Calculated properties

BrLaO [P4/nmm, no. 129] (at the lattice parameters of YOBr) was studied in TASK, where its conduction-band effective mass equals 0.78 m_e.